DFT results

According to DFT (PBEsol), the (010) surface plane of Hf5Zr2N2 (C2/m, no. 12) has a surface energy of 1.8 J/m2. According to r2SCAN meta-GGA, the (110) surface plane of Mn6Ni16As7 (Fm-3m, no. 225) has a surface energy of 1.5 J/m2. According to r2SCAN+rVV10, the (312) surface plane of ZnBe4Te5 (I-4, no. 82) has a surface energy of 0.6 J/m2. At the r2SCAN+rVV10 level, the (001) surface of Pb24O23Te (Amm2) shows a surface energy of 0.2 J/m2. At the r2SCAN+rVV10 level, the (100) surface plane of Cs3Hg4 (C2/m, no. 12) (remark: perhaps lowered by a distortion) shows a surface energy of 0.2 J/m2. According to r2SCAN meta-GGA, the (110) surface of La4As3 (I-43d) has a surface energy of 0.9 J/m2. According to r2SCAN+rVV10, the (010) surface plane of BaIrAs2 (Cmcm, no. 63) has a surface energy of 0.8 J/m2. At the DFT (PBEsol) level, the (001) surface of YZrBi (I4/mmm) shows a surface energy of 0.9 J/m2. At the r2SCAN meta-GGA level, the (331) surface plane of PrEuRuH6 (F-43m, no. 216) shows a surface energy of 0.7 J/m2. At the r2SCAN meta-GGA level, the (10-13) surface plane of ScTiB4 (P6/mmm, no. 191) shows a surface energy of 3.1 J/m2. At the r2SCAN+rVV10 level, the (010) surface plane of Ti2Pd2Pt (Cmcm, no. 63) shows a surface energy of 2.0 J/m2. According to r2SCAN+rVV10, the (100) surface plane of Ba4Pt (P2/m, no. 10) has a surface energy of 0.3 J/m2. According to r2SCAN meta-GGA, the (101) surface of Ag2CdSiTe4 (I-42m) has a surface energy of 0.3 J/m2. At the r2SCAN meta-GGA level, the (100) surface plane of Sr3Al2O6 (C2/c, no. 15) shows a surface energy of 0.8 J/m2. At the r2SCAN+rVV10 level, the (120) surface plane of Sr5In2Bi6 (Pbam, no. 55) shows a surface energy of 0.5 J/m2. At the r2SCAN+rVV10 level, the (110) surface plane of SrWO4 (P2_1/c, no. 14) shows a surface energy of 0.7 J/m2.